Calculated properties

Formula	Space group	Case	Method	Calculated VBM–CBM gap [eV]
Mn<sub>2</sub>PCl	P-6m2	using the Mn<sub>2</sub>AsCl cell parameters	LDA	0.85